DFT results

| Formula | Symmetry | Method | Wavelength (dip in reflectance) [nm] | Reflectance (dip in reflectance) [%] |
|---|---|---|---|---|
| SrAgIn2 | R3m | DFT-r2SCAN | 490 | 46 |
| Y3SbSe2 | P-3m1 | r2SCAN+rVV10 | 690 | 24 |
| LaMg5Ge2 | Immm | DFT-r2SCAN | 540 | 53 |
| Mg3Pt12Si | P4/mmm | DFT-r2SCAN | 700 | 59 |
| Cu2AuAlSe4 | I-42m | DFT-r2SCAN | 600 | 2 |
| La4AgGaO | Cmcm | DFT-r2SCAN | 550 | 50 |
| VGa3 | I4/mmm | DFT-r2SCAN | 400 | 51 |
| CaRhGa | P4/nmm | DFT-r2SCAN | 410 | 43 |